First-principles data

Formula	Space group	Method	Shear modulus [GPa]	E [GPa]	experimental value
double perovskite Ba2DySbO6	-	r2SCAN meta-GGA	88	220	-
Hf5BN3	Cm	r2SCAN meta-GGA	140	344	-
PbNb2O6 (lead metaniobate)	C2/c, monoclinic	r2SCAN+rVV10	57	146	PbNb2O6 (phase not stated): Young's modulus = 29 GPa (ceramic, poled)
Mg2BeTe3	Cmc2_1, orthorhombic	r2SCAN+rVV10	18	49	-
Sr3Cu2Mo4O16	P-1, triclinic	r2SCAN+U	28	74	-
RhPtSb2	Pnnm, orthorhombic	r2SCAN meta-GGA	45	121	-
YPtAs	P6_3/mmc, hexagonal	r2SCAN meta-GGA	49	129	-
Gd7Cu16ZnO32	P1, triclinic	r2SCAN+U	60	160	-
Co3BeAl2	P4/mmm, tetragonal	r2SCAN meta-GGA	143	347	-
LaNb3O9	C2/m, monoclinic	DFT (PBEsol)	85	220	-
K8Zr18N27	P-3m1, trigonal	r2SCAN meta-GGA	72	183	-
Mo3Ge2Si4	I4/mmm, tetragonal	r2SCAN meta-GGA	179	415	-